## barium indium phosphide (BaInP) (space group P3m1)
r2SCAN results
energy of formation: -0.83 eV per atom

## Cd2HgSTe2 (space group P3m1)
PBEsol+D3(BJ) results
energy of formation: -0.28 eV per atom

## In4Sb3As (space group Pm-3m)
PET-OMAD-S (machine-learned potential) results
energy of formation: 0.02 eV per atom

## Zr2Ti2PbGa intermetallic (space group I4mm)
vdW-DF-C09 results
remark: doubtful: it includes the strain energy of another functional's geometry
energy of formation: -0.31 eV per atom

## NaAgF2 (space group P63/mmc)
r²SCAN+D4 results
energy of formation: -2.06 eV per atom

## ordered Ba0.5Sr0.25Ca0.25Te (space group P2/m)
revTPSS results
remark: doubtful: it includes the strain energy of another functional's geometry
energy of formation: -1.84 eV per atom

## Zn3Au4Sn (space group Im-3m)
HSE06 results
remark: doubtful: it includes the strain energy of another functional's geometry
energy of formation: -0.10 eV per atom

## Mg2Hf5Zr3Zn2 (space group Imm2)
PBEsol results
energy of formation: -0.07 eV per atom

## Ti3NbAl2N2 (space group P3m1)
PBEsol results
energy of formation: -1.18 eV per atom

## molybdenum nitride (Mo2N) (space group Pnnm)
r²SCAN+SOC results
energy of formation: -0.31 eV per atom
experimental value: Mo2N (phase not stated): formation enthalpy -0.282 eV/atom (298.15 K, combustion calorimetry)

## ordered Sr0.5Ca0.5CuGa (space group P-3m1)
r2SCAN results
energy of formation: -0.31 eV per atom

## TiTaAu intermetallic (space group P4/nmm)
PBEsol results
energy of formation: -0.31 eV per atom

## Mg2Zn4SeTe5 (space group P3m1)
PBEsol results
energy of formation: -0.55 eV per atom

## Zr2Nb2CN3 (space group Cmmm)
MACE-MPA-0 (machine-learned potential) results
energy of formation: -1.20 eV per atom

## yttrium vanadium germanide (YV2Ge2) (space group I4/mmm)
RPA@r²SCAN results
energy of formation: -0.64 eV per atom

## Sc2SeP (space group R3m)
HSE06 results
energy of formation: -1.77 eV per atom